When the (11-20) surface of In2PAs [P3m1] (8.6 Å film) is calculated with WC, the electron affinity is 3.96 eV.